DFT results

* huntite (CaMg3C4O12), substitutional P on the O site (PO) (site 2 of 3), 1 in 24: PBEsol+D3(BJ) (remark: doubtful: it includes the strain energy of another functional's geometry) ΔE_sub 7.2 eV